Crystal; Symmetry; Method; Enthalpy of formation [eV atom⁻¹]
Ni₃Ho₂Ge; R-3m, #166; r2SCAN; -0.56
LaIBr₂; Cmcm, #63; r2SCAN+rVV10; -2.11
CoLaTeO₆; P-31c, #163; PBE; -1.78
Chevrel-phase Mo₃Te₄; -; r2SCAN+D4; -0.30